First-principles data

[r2SCAN] Cs2CO3 [#14]: first-order pressure coefficient of the electronic gap = 211 meV/GPa, theoretical band gap volume deformation potential = -4.45 eV, theoretical derivative of the smallest direct gap with respect to ln V = -4.80 eV, bulk modulus = 21.1 GPa
[r2SCAN] Zn2(SO3)(SO4) [P-1]: first-order pressure coefficient of the electronic gap = 62.4 meV/GPa, theoretical band gap volume deformation potential = -3.86 eV, theoretical derivative of the smallest direct gap with respect to ln V = -4.01 eV, bulk modulus = 61.9 GPa
[r2SCAN] ordered Mg0.5Zn0.5S [#33]: first-order pressure coefficient of the electronic gap = 74.1 meV/GPa, theoretical band gap volume deformation potential = -5.06 eV, theoretical derivative of the smallest direct gap with respect to ln V = -5.06 eV, bulk modulus = 68.3 GPa
[r2SCAN+rVV10] C12H20N2O6 [#2]: first-order pressure coefficient of the electronic gap = -68.4 meV/GPa, theoretical band gap volume deformation potential = 0.93 eV, theoretical derivative of the smallest direct gap with respect to ln V = 0.69 eV, bulk modulus = 13.5 GPa
[r2SCAN+rVV10] CdZnTeSe [P3m1]: first-order pressure coefficient of the electronic gap = 10.6 meV/GPa, theoretical band gap volume deformation potential = -0.53 eV, theoretical derivative of the smallest direct gap with respect to ln V = -0.53 eV, bulk modulus = 49.5 GPa
[r2SCAN+rVV10] CH3CsN2O [#19]: first-order pressure coefficient of the electronic gap = 153 meV/GPa, theoretical band gap volume deformation potential = -3.49 eV, theoretical derivative of the smallest direct gap with respect to ln V = -3.49 eV, bulk modulus = 22.8 GPa
[r2SCAN+rVV10] KNaPt(CN)4·3H2O [#9]: first-order pressure coefficient of the electronic gap = -231 meV/GPa, theoretical band gap volume deformation potential = 5.92 eV, theoretical derivative of the smallest direct gap with respect to ln V = 5.91 eV, bulk modulus = 25.7 GPa
[r2SCAN+rVV10] C14H18N12NiO8 [#2]: first-order pressure coefficient of the electronic gap = -79.5 meV/GPa, theoretical band gap volume deformation potential = 1.07 eV, theoretical derivative of the smallest direct gap with respect to ln V = 1.32 eV, bulk modulus = 13.5 GPa
[r2SCAN+U+rVV10] CsTi(C2O4)2·5H2O [#11]: first-order pressure coefficient of the electronic gap = -57.0 meV/GPa, theoretical band gap volume deformation potential = 1.46 eV, theoretical derivative of the smallest direct gap with respect to ln V = 1.56 eV, bulk modulus = 25.7 GPa
[r2SCAN] HfMn2S4 [#91]: first-order pressure coefficient of the electronic gap = -60.8 meV/GPa, theoretical band gap volume deformation potential = 4.36 eV, theoretical derivative of the smallest direct gap with respect to ln V = 4.43 eV, slope of ln(magnetic moment) vs. ln(volume) = 0.25, bulk modulus = 71.7 GPa
[r2SCAN] TaMgCaN3 [#11]: first-order pressure coefficient of the electronic gap = -23.9 meV/GPa, theoretical band gap volume deformation potential = 2.53 eV, theoretical derivative of the smallest direct gap with respect to ln V = 3.17 eV, bulk modulus = 106 GPa
[r2SCAN] SnP2N4 [Cmm2]: first-order pressure coefficient of the electronic gap = -19.2 meV/GPa, theoretical band gap volume deformation potential = 1.52 eV, bulk modulus = 79.5 GPa
[r2SCAN+rVV10] C10H9CuN3O6PV [#2]: first-order pressure coefficient of the electronic gap = -63.8 meV/GPa, theoretical band gap volume deformation potential = 1.07 eV, theoretical derivative of the smallest direct gap with respect to ln V = 1.08 eV, bulk modulus = 16.8 GPa
[r2SCAN] AlRuO4 [P21/c]: first-order pressure coefficient of the electronic gap = -6.7 meV/GPa, theoretical band gap volume deformation potential = 1.56 eV, theoretical derivative of the smallest direct gap with respect to ln V = 1.26 eV, slope of ln(magnetic moment) vs. ln(volume) = 0.62, bulk modulus = 233 GPa
[r2SCAN] Ba4AgF10 [R-3m]: first-order pressure coefficient of the electronic gap = -23.2 meV/GPa, theoretical band gap volume deformation potential = 1.41 eV, theoretical derivative of the smallest direct gap with respect to ln V = 1.13 eV, slope of ln(magnetic moment) vs. ln(volume) = 0.02, bulk modulus = 61.1 GPa
[r2SCAN+rVV10] C4H10CuN12 [#14]: first-order pressure coefficient of the electronic gap = 8.4 meV/GPa, theoretical band gap volume deformation potential = -0.20 eV, theoretical derivative of the smallest direct gap with respect to ln V = -0.41 eV, bulk modulus = 24.2 GPa
[r2SCAN] InLaBaO4 [#29]: first-order pressure coefficient of the electronic gap = 43.5 meV/GPa, theoretical band gap volume deformation potential = -4.78 eV, theoretical derivative of the smallest direct gap with respect to ln V = -4.78 eV, bulk modulus = 110 GPa
[r2SCAN+U] VP3O9 [#9]: first-order pressure coefficient of the electronic gap = 0.8 meV/GPa, theoretical band gap volume deformation potential = -0.04 eV, theoretical derivative of the smallest direct gap with respect to ln V = -0.01 eV, slope of ln(magnetic moment) vs. ln(volume) = -0.05, bulk modulus = 56.4 GPa
[r2SCAN+rVV10] C12H8CdN2O5 [#2]: first-order pressure coefficient of the electronic gap = -80.4 meV/GPa, theoretical band gap volume deformation potential = 2.16 eV, theoretical derivative of the smallest direct gap with respect to ln V = 2.19 eV, bulk modulus = 26.9 GPa
[r2SCAN+rVV10] MgCaRb2Sb2 [#115]: first-order pressure coefficient of the electronic gap = 125 meV/GPa, theoretical band gap volume deformation potential = -2.84 eV, theoretical derivative of the smallest direct gap with respect to ln V = -3.13 eV, bulk modulus = 22.7 GPa
[r2SCAN] Nb2SnBa3O9 [#164]: first-order pressure coefficient of the electronic gap = -121 meV/GPa, theoretical band gap volume deformation potential = 12.4 eV, theoretical derivative of the smallest direct gap with respect to ln V = 12.4 eV, bulk modulus = 103 GPa
[r2SCAN] Zr2ZnBaN4 [#63]: first-order pressure coefficient of the electronic gap = -11.1 meV/GPa, theoretical band gap volume deformation potential = 1.81 eV, theoretical derivative of the smallest direct gap with respect to ln V = 1.94 eV, bulk modulus = 163 GPa
[r2SCAN+rVV10] HgAg2SiTe4 [#121]: first-order pressure coefficient of the electronic gap = 47.0 meV/GPa, theoretical band gap volume deformation potential = -2.25 eV, theoretical derivative of the smallest direct gap with respect to ln V = -2.25 eV, bulk modulus = 47.9 GPa
[r2SCAN] BaSeO4 [#88]: first-order pressure coefficient of the electronic gap = 53.9 meV/GPa, theoretical band gap volume deformation potential = -3.58 eV, theoretical derivative of the smallest direct gap with respect to ln V = -3.56 eV, bulk modulus = 66.4 GPa
[r2SCAN] Pr4Na5Ge4O16F [#82] (remark: 4f levels left out): first-order pressure coefficient of the electronic gap = 55.3 meV/GPa, theoretical band gap volume deformation potential = -4.90 eV, theoretical derivative of the smallest direct gap with respect to ln V = -4.90 eV, bulk modulus = 88.6 GPa
[r2SCAN+rVV10] RuOF2 [Pca21]: first-order pressure coefficient of the electronic gap = -10.7 meV/GPa, theoretical band gap volume deformation potential = 0.63 eV, theoretical derivative of the smallest direct gap with respect to ln V = 0.52 eV, slope of ln(magnetic moment) vs. ln(volume) = 0.31, bulk modulus = 58.7 GPa
[r2SCAN+rVV10] Ga2TeSe2 [I41md]: first-order pressure coefficient of the electronic gap = -73.8 meV/GPa, theoretical band gap volume deformation potential = 2.05 eV, theoretical derivative of the smallest direct gap with respect to ln V = 0.63 eV, bulk modulus = 27.8 GPa
[r2SCAN+rVV10] C12H10CdN2O4 [#98]: first-order pressure coefficient of the electronic gap = 47.4 meV/GPa, theoretical band gap volume deformation potential = -0.77 eV, theoretical derivative of the smallest direct gap with respect to ln V = -0.67 eV, bulk modulus = 16.3 GPa
[r2SCAN+U] V2MgO5 [#63]: first-order pressure coefficient of the electronic gap = -4.8 meV/GPa, theoretical band gap volume deformation potential = 0.52 eV, theoretical derivative of the smallest direct gap with respect to ln V = 0.45 eV, slope of ln(magnetic moment) vs. ln(volume) = 0.28, bulk modulus = 108 GPa
[r2SCAN+rVV10] Al2BaS4 [#66]: first-order pressure coefficient of the electronic gap = -30.1 meV/GPa, theoretical band gap volume deformation potential = 1.13 eV, theoretical derivative of the smallest direct gap with respect to ln V = 1.13 eV, bulk modulus = 37.5 GPa
[r2SCAN] RbGa2P5O16 [Pc]: first-order pressure coefficient of the electronic gap = 90.0 meV/GPa, theoretical band gap volume deformation potential = -4.84 eV, theoretical derivative of the smallest direct gap with respect to ln V = -4.84 eV, bulk modulus = 53.8 GPa
[r2SCAN+rVV10] C6H6BrCdNO3 [#2]: first-order pressure coefficient of the electronic gap = -45.4 meV/GPa, theoretical band gap volume deformation potential = 0.68 eV, theoretical derivative of the smallest direct gap with respect to ln V = 0.68 eV, bulk modulus = 15.0 GPa